Task: estimate the optB86b-vdW on r2SCAN geometries result for Ca_{Si} in Si2 Ti1 (Cmcm, orthorhombic) (the lowest of the inequivalent sites) (remark: not checked against measurements).
Answer: solution energy (against bulk Ca and bulk Si) 2.39 eV

Task: estimate the DLPNO-CCSD(T)/CBS//B3LYP-D4 plus ωB97M-V/SMD solvation result for aqueous OH⁻ etching of the Si–Si bond in Si(OH)3-SiH2PH2, a cluster model of P-doped Si (3 further explicit waters, etchant at 1 mol/L, associative path) (remark: this method missed its lab check).
Answer: Gibbs energy barrier at 25 °C (largest rise from the reactants or any minimum reached first) 58.3 kJ/mol and log10 of the Eyring rate per bond in s⁻¹ (25 °C, 1 mol/L of etchant) 2.6

Q: What does HSE06 (partly with r2SCAN force constants) + T-matrix and Boltzmann transport give for Cl on P's site in zinc-blende GaP (F-43m) (neutral, Cl relaxed off the site, 1e20 defects/cm³) (remark: the same calculation in r2SCAN missed its lab check; rough, as an atom is too loosely held to be harmonic)?
A: The mean phonon-defect scattering rate from the mass change alone (0.5 THz) is 3.6e-05 ns⁻¹, the mean phonon-defect scattering rate from the mass change alone (1 THz) is 0.00062 ns⁻¹, the mean phonon-defect scattering rate from the mass change alone (1.5 THz) is 0.0037 ns⁻¹, the mean phonon-defect scattering rate from the mass change alone (2 THz) is 0.015 ns⁻¹ and the mean phonon-defect scattering rate from the mass change alone (3 THz) is 0.16 ns⁻¹.

Q: What does optB88-vdW//rev-vdW-DF2 give for the reaction Ru(dmpd)2* → Ru(CH3C(CH)CHC(CH2)CH3)(dmpd)* + H* on Ru(0001) precovered with 7.5 O per nm² (1.59 nm² cell, dmpd: 2,4-dimethylpentadienyl) (remark: the same calculation in rev-vdW-DF2 missed its lab check on clean surfaces' barriers; any barrier to entering the layer is left out)?
A: The energy of the transition state relative to the gas-phase reactant is -0.80 eV.

Task: estimate the HSE06 on r2SCAN geometries result for an O atom (bonded to 4 In at 2.07 to 2.27 Å) in amorphous In-Ga-Zn oxide (In:Ga:Zn = 10:1:1) (defect-free, quenched sample 7) (remark: such values missed their lab check; a learned potential made the glass).
Answer: quadrupole coupling C_Q of ¹⁷O 2.33 MHz

Q: What does r2SCAN+rVV10//rev-vdW-DF2 give for the elementary step HCOOH* → HCO* + OH* over Rh(111) in the presence of 3.0 preadsorbed CH2CHCH2 species per nm² (1.01 nm² cell) (remark: not checked against measurements; the slab's lower magnetic state isn't used)?
A: The reaction energy (each species adsorbed separately) is -0.33 eV.

Task: estimate the G0W0@ωB97X-D3(BJ)//ωB97X-D3(BJ) result for gaseous GeS2 (name: germanium disulfide) (remark: not checked against measurements).
Answer: binding energy of occupied level 5 (counted from the highest, with levels of like energy grouped) 21.8 eV and binding energy of occupied level 6 (counted from the highest, with levels of like energy grouped) 23.0 eV

Q: What does DFT-HSE06 give for a Si dangling bond (backed by three C) with B in place of the Si near the interface of nitrided SiO2 on the polar faces of 4H-SiC (0.7 Å into the 4H-SiC from interface 1, the Si face, (0001), of 4H-SiC against nitrided SiO2) (remark: one site in one model; one charge is only metastable; this method missed its lab check)?
A: The transition level above valence band of 4H-SiC (0/-1) is 3.25 eV and the transition level above valence band of 4H-SiC (-1/-2) is 3.83 eV.

Task: estimate the LAK on r2SCAN geometries result for an O vacancy (charge +1; the missing O was bonded to 2 Ga and 1 Zn; nearest metals Ga at 1.8 Å, Zn at 1.9 Å, Ga at 2.2 Å, Ga at 2.7 Å and Zn at 3.3 Å) in amorphous gallium-zinc oxide (2:1 Ga:Zn) (remark: not checked against measurements; a learned potential made the glass; this form is never the stable one in HSE06).
Answer: standard deviation of the whole ESR pattern from In, Ga and H hyperfine splittings 91.1 mT, standard deviation of the whole ESR pattern from In, Ga and H hyperfine splittings (without the nucleus that adds most) 4.9 mT and participation ratio of the spin (as a share of a cell of about 170 atoms) 0.036

Task: estimate the HSE06 on r2SCAN geometries result for tungsten-doped cubic SrTiO3 (space group Pm-3m), 12.5% Ti-site substitution, 2.1×10²¹ cm⁻³ (periodic array of neutral dopants, at the undoped r2SCAN lattice, no spin-orbit coupling) (remark: not checked against measurements; unreliable, as the coarse k-mesh may polarize the carriers falsely).
Answer: magnetic moment per dopant 1.38 μB, magnetic moment on W 0.53 μB and magnetic moment on W's neighbors -0.04 μB

Q: What does harmonic transition-state theory on RPBE//rev-vdW-DF2 give for the reaction Al(Me-amd)(CH3)2* → Al(CH3)2* + Me-amd* on Al-terminated Ni2Al3(10-11) (Me-amd: N,N'-dimethylacetamidinate)?
A: The log10 of the forward rate constant in s⁻¹ (200 °C) is 10.3, the log10 of the forward rate constant in s⁻¹ (300 °C) is 10.9, the log10 of the forward rate constant in s⁻¹ (400 °C) is 11.3, the log10 of the backward rate constant in s⁻¹ (300 °C, per site at unit coverages) is 4.3 and the log10 of the reaction probability per collision from the gas (300 °C) is -6.4.

Task: estimate the ωB97M-V/SMD//B3LYP-D4 with no outer waters result for aqueous [Mn(C3H4N2)2(H2O)4]²⁺ (octahedral, sextet, ligand bound by 2 ring N, protonated at ring N ×2; ligand, in any protonation state: imidazole).
Answer: lowest Wiberg bond order from Mn to the ligand's ring N 0.20, highest Wiberg bond order from Mn to the ligand's ring N 0.21, lowest Wiberg bond order from Mn to water 0.13 and highest Wiberg bond order from Mn to water 0.14

Task: estimate the HSE06 on r2SCAN geometries result for a Ga atom (bonded to 4 O; 3.31 Å from the defect) at an O vacancy with one H 2.9 Å away (charge -1; as H on metal; the missing O was bonded to 3 Ga; the metals nearest to the vacant site are Ga at 1.6 Å, Ga at 1.6 Å, Ga at 2.1 Å, Ga at 3.4 Å and Ga at 3.4 Å) in amorphous Ga-Zn oxide (Ga:Zn = 5:1) (remark: such values missed their lab check; a learned potential made the glass; metals trap two of the electrons).
Answer: quadrupole coupling C_Q of ⁷¹Ga 11.7 MHz

Task: estimate the LAK on r2SCAN geometries result for an O atom (neighbours Zn at 2.01 Å (which has 4 O), In at 2.07 Å (6 O), In at 2.16 Å (4 O); 3.63 Å from the defect) at an O vacancy holding one H (charge 0; as H on metal; the missing O was bonded to 3 In; nearest metals In at 2.3 Å, In at 2.3 Å, In at 3.0 Å, Zn at 3.2 Å and Ga at 3.2 Å) in InGaZnO4 (amorphous, low density, 4.75 g/cm³) (remark: not checked against measurements; a learned potential made the glass; this form is never the stable one in HSE06).
Answer: isotropic ¹⁷O hyperfine coupling -72.0 MHz, principal ¹⁷O hyperfine value (smallest in size) -56.0 MHz, principal ¹⁷O hyperfine value (middle in size) -57.0 MHz and principal ¹⁷O hyperfine value (largest in size) -103 MHz

Q: What does ωB97M-V//ωB97X-D3(BJ) give for the gas-phase dissociation TaCl4(NiPr2) → TaCl4 + NiPr2 (remark: not checked against measurements)?
A: The bond dissociation energy at 0 K is 3.20 eV.

Task: estimate the DFT-PBEsol result for Ba/Ta co-substituted Pca2₁ HfO2 (Ba on 3.12% of cation sites, Ta on 6.25% of cation sites) (stress-free, one quasi-random Hf29Ta2BaO64 cell, single domain, axis 1 the long one and 3 along the polarization as counted from fluorite) (remark: not checked against measurements).
Answer: elastic constant C11 360 GPa, elastic constant C22 378 GPa, elastic constant C33 358 GPa, elastic constant C23 128 GPa, elastic constant C13 109 GPa and elastic constant C12 145 GPa

Q: What does DFT-r2SCAN give for an In atom (bonded to 4 O; to 5 O without the defect; 2.35 Å from the defect) at an O vacancy (charge +2; the missing O was bonded to 3 In and 1 Zn; nearest metals In at 2.0 Å, Zn at 2.2 Å, In at 2.4 Å, In at 2.5 Å and In at 3.5 Å) in amorphous indium-zinc oxide (1:1 In:Zn) (remark: such values missed their lab check, which had only other elements; a learned potential made the glass)?
A: The quadrupole coupling C_Q of ¹¹⁵In is -151 MHz and the field-gradient asymmetry η is 0.74.

Task: estimate the DFT-r2SCAN result for Cd on W's site in WN (Pm-3m).
Answer: Bader charge of Cd 0.85 e, magnetic moment of Cd 0 μB, relaxation volume 4.6 Å³ and shortest Cd-N distance 2.18 Å

Q: What does DFT-r2SCAN give for a vacancy of O in rutile GeO2 (P42/mnm) (net spin 1 μB at charge +1 and 0 μB at charge 0) (remark: one charge is never the lowest (negative U); such barriers missed their lab check, and real ones can be far lower)?
A: The classical capture barrier from the configuration-coordinate curves (electron capture at charge +1) is 0.00 eV, the Marcus capture barrier (electron capture at charge +1) is 0.01 eV and the Marcus capture barrier (hole capture at charge 0) is 0.04 eV.

Q: What does DFT-r2SCAN give for an In atom (neighbours O at 2.10, 2.14, 2.15, 2.16 and 2.17 Å; nearest metal Zn at 3.14 Å; 3.8 Å from the defect) at interstitial H (charge +1; as a hydroxyl; nearest metals Zn at 2.5 Å, In at 2.6 Å, Zn at 2.7 Å, Ga at 2.9 Å and Zn at 2.9 Å) in amorphous mixed oxide of indium, gallium and zinc in the atomic proportions 2:1:1 (remark: not checked against measurements; a learned potential made the glass; includes a lasting rearrangement of the glass; without the cell's charged background, about 0.2 eV higher per unit of positive charge; with the core hole its sign may differ)?
A: The initial-state In 1s binding-energy shift (relative to its element's mean in the defect-free film) is 0.11 eV and the initial-state In 1s binding-energy shift (relative to the same atom without the defect) is 0.17 eV.

Task: estimate the r2SCAN on HSE06 geometries result for Cd_{Si} in α-quartz SiO2 (P3221, trigonal) (charge +2, spin 2, about C2 symmetry, nucleus: Cd with 4 O at 2.12 to 2.13 Å, part of the defect, 2.12 Å from the atom with the most spin) (remark: a lower, rearranged state exists; the ground state is unsure).
Answer: net spin on the atom (in its Voronoi cell) 0.024 electrons

Task: estimate the HISS result for the (S_{Si} + Zn_{Si}) complex in diamond cubic Si (net spin 1 μB at charge +1 and 0 μB at charge 0) (remark: such values missed their lab check).
Answer: relaxation energy (charge +1, from the geometry of charge 0) 0.16 eV, Huang Rhys factor (charge +1, from the geometry of charge 0) 6.2, effective phonon energy (charge +1, along the +1/0 configuration coordinate) 25 meV, relaxation energy (charge 0, from the geometry of charge +1) 0.20 eV, Huang Rhys factor (charge 0, from the geometry of charge +1) 6.7 and effective phonon energy (charge 0, along the +1/0 configuration coordinate) 30 meV

Task: estimate the PBEsol ΔSCF on r2SCAN+rVV10 geometries result for a Si atom (bonded to H and 3 C) of intact adsorbed SiHMe3 on beta-Si3N4 (0001) (clean surface) (coverage 0.67 per nm²) (remark: not checked against measurements; the surface is metastable, as it has a lower form; at best metastable, as a reacted form is lower).
Answer: core-level Si 2p3/2 binding-energy shift (relative to Si bonded to H and 3 C in gaseous SiHMe3) 0.80 eV

Task: estimate the DFT-r2SCAN result for O_i near the o-Hf0.5Zr0.5O2(100)/a-Al2O3 interface (2.4 Å into the amorphous Al2O3 from interface 1, bonded to 4 Al at charge 0, bonded to 3 Al at charge -2, Fermi level at the VBM of orthorhombic Hf0.5Zr0.5O2, against O2 molecules) (remark: one site in one model; not converged with the cell's size; not checked against measurements).
Answer: formation energy (charge -1) 2.58 eV and formation energy (charge -2) 4.12 eV